Calculated properties

When Ca_{Al} in alpha-alumina (R-3c, rhombohedral) (charge -1, no free-carrier scattering, averaged over directions) is calculated with PBEsol (partly with r2SCAN force constants) + T-matrix and Boltzmann transport (remark: the same calculation in r2SCAN missed its lab check on dopants that give free carriers; the defect's scattering is probably a little low), the κ_L at room temperature with 1 × 10¹⁷ defects/cm³ is 36.4 W/(m·K), the lattice component of the thermal conductivity at room temperature with 1 × 10¹⁸ defects per cm³ is 36.3 W/(m·K), the κ_ph (T = 300 K, n_def = 1 × 10¹⁹ cm⁻³) is 35.3 W/(m·K), the κ_latt(300 K) at a defect concentration of 1×10²⁰ cm⁻³ is 29.6 W/(m·K) and the phonon thermal conductivity at room temperature and a defect density of 1 × 10²¹ cm⁻³ is 17.1 W/(m·K).